Computed values

bare monoclinic-phase HfO2 (-111) substrate, surface Hf atom (bonded to 6 O, and to S of the adsorbate; 1.3 Å below the adsorbate-free surface's top heavy atom) beside reacted EtSH (split into C2H5S (on Hf) and H (on O)), adsorption density 0.76 nm⁻² by PBEsol ΔSCF on r2SCAN+rVV10 geometries (remark: its lab check passed, but had no case like this; its calibration, in a metal, may not carry over; other products may be lower; less sure for a transition metal in a compound) → binding energy Eb of the hafnium 4f7/2 level with respect to the vacuum level of the surface without adsorbates (calibrated to one measured line) 21.06 eV